cubic LaH3: theory against experiment

Bulk modulus. Calculations give 85.71 GPa with GGA-PBEsol and 81 GPa with r2SCAN meta-GGA. Experiment gives 90 GPa.

Density. Calculations give 5.5 g/cm³ with r²SCAN+rVV10, 5.45 g/cm³ with r2SCAN meta-GGA, 5.46 g/cm³ with GGA-PBE, 5.5 g/cm³ with HSE06 hybrid DFT and 5.664 g/cm³ with GGA-PBEsol. Experiment gives 5.26 g/cm³.